Calculated properties

[GGA-PBEsol] Si substituting for Ni at the coincidence interface of Si-terminated NiSi2(111) with N-terminated TiN(111), antisite areal density 1/0.88 nm⁻², 7:12 coincidence-site supercell, twisted by 10.9°, with -2.8% and -2.8% strain on TiN (remark: the same calculation in r2SCAN missed its lab check; an idealized interface, with no sites tried inside the TiN; the conductor would break within itself first; the fracture surfaces are metastable): Rice-Wang change in the work of separation per antisite atom (negative if embrittling) (antisite atom on the NiSi2 fracture surface) = -1.35 eV
[r²SCAN] Si substituting for Co at the coincidence interface of Si-terminated CoSi2(111) with Ru(0001), 0.86 nm² per antisite atom, 7:13 coincidence of surface unit cells, 5.2° in-plane rotation, strain in Ru of 2% and 2% (remark: this method missed its lab check; an idealized interface, with no sites tried inside the Ru; the conductor would break within itself first): Rice-Wang change in the work of separation per antisite atom (negative if embrittling) (antisite atom on the Ru fracture surface) = -0.49 eV, change in the work of separation per area (antisite atom on the Ru fracture surface) = -0.09 J/m²